{"compound": "Rb2CoF6", "space_group": "Fm-3m", "system": "-2.4% [001] uniaxial strain", "method": "r2SCAN+rVV10", "net spin moment [Bohr magnetons per atom]": 0.6}
{"compound": "Sr2YRuO6", "space_group": "P4/mmm", "method": "GGA-PBEsol", "remark": "doubtful", "net spin moment [Bohr magnetons per atom]": 0.3}
{"compound": "Mn2Co3PtNi2", "space_group": "Pmm2", "method": "r2SCAN+rVV10", "net spin moment [Bohr magnetons per atom]": 1.8}
{"compound": "LiCrTe2", "space_group": "P-3m1", "system": "parallel magnetic moments", "method": "r2SCAN+SOC", "net spin moment [Bohr magnetons per atom]": 0.8}
{"compound": "FeCo2Ga3", "space_group": "P4/mmm", "method": "r²SCAN", "remark": "doubtful: it relaxed to a cell whose proportions differ from the given one's by over 8%", "net spin moment [Bohr magnetons per atom]": 0.3}
{"compound": "Fe2NiPd", "space_group": "P4/nmm", "method": "HSE", "net spin moment [Bohr magnetons per atom]": 1.8}
{"compound": "RbGdS2", "space_group": "P63/mmc", "method": "PBEsol+SOC", "net spin moment [Bohr magnetons per atom]": 1.7}
{"compound": "MnAl", "space_group": "Imma", "system": "spins ferromagnetic", "method": "r²SCAN", "net spin moment [Bohr magnetons per atom]": 1.2}
{"compound": "Mn2FePt9", "space_group": "P-3m1", "method": "rVV10", "net spin moment [Bohr magnetons per atom]": 1.1}
{"compound": "InTi4NiSe8", "space_group": "F-43m", "method": "LDA", "net spin moment [Bohr magnetons per atom]": 0.1}
{"compound": "C10H22MnN4O16P4", "space_group": "P-1", "system": "at a pressure of 7.5 GPa", "method": "rev-vdW-DF2+U", "net spin moment [Bohr magnetons per atom]": 0.1}
{"compound": "MnPd2Pt9", "space_group": "P4/mmm", "system": "on the lattice of MnCo2Pt9", "method": "GGA-PBEsol", "remark": "doubtful", "net spin moment [Bohr magnetons per atom]": 0.3}
{"compound": "FeRu4In5", "space_group": "P4/mmm", "method": "LDA", "net spin moment [Bohr magnetons per atom]": 0.2}
{"compound": "TiReS4", "space_group": "P-3m1", "system": "at 4 GPa", "method": "HSE", "net spin moment [Bohr magnetons per atom]": 0.1}
{"compound": "NbVS2Se2", "space_group": "P-3m1", "system": "ferromagnetic (0001) planes stacked antiferromagnetically", "method": "GGA-PBEsol", "net spin moment [Bohr magnetons per atom]": 0.0}
{"compound": "HfPtVS6", "space_group": "P312", "method": "r2SCAN+D3(BJ)", "net spin moment [Bohr magnetons per atom]": 0.1}
{"compound": "Fe4Pt3Ni", "space_group": "Pmmm", "method": "AM05", "net spin moment [Bohr magnetons per atom]": 1.7}
{"compound": "W2Ir3Co3", "space_group": "P-6m2", "method": "mTASK", "net spin moment [Bohr magnetons per atom]": 0.5}
{"compound": "MnFePt4Ga2", "space_group": "P4/mmm", "method": "GGA-PBEsol", "net spin moment [Bohr magnetons per atom]": 0.9}
{"compound": "Re3Fe2Ni2", "space_group": "Imm2", "system": "at a pressure of 15 GPa", "method": "GGA-PBEsol", "net spin moment [Bohr magnetons per atom]": 0.3}
{"compound": "Hf3MnPd12", "space_group": "P4/mmm", "system": "+1.5% shear strain between [001] and [110]", "method": "GGA-PBEsol", "net spin moment [Bohr magnetons per atom]": 0.3}
{"compound": "RuNiPtIn", "space_group": "F-43m", "method": "GGA-PBEsol", "net spin moment [Bohr magnetons per atom]": 0.4}
{"compound": "CaMnAl6", "space_group": "P4/mmm", "method": "GGA-PBEsol", "net spin moment [Bohr magnetons per atom]": 0.3}
{"compound": "NpAsS", "space_group": "P4/nmm", "system": "+1% biaxial strain in the (001) plane", "method": "HISS", "remark": "doubtful: the k-mesh, or the interpolation on it, may be too coarse", "net spin moment [Bohr magnetons per atom]": 1.2}